First-principles data

Si self-diffusion along the Σ5 (210)[001] symmetric tilt grain boundary in diamond-cubic Si, charge state 0 by r2SCAN meta-GGA (remark: not checked against measurements) → vacancy formation energy E_v^f (Si) 2.13 eV, energy required to form a Si self-interstitial 2.81 eV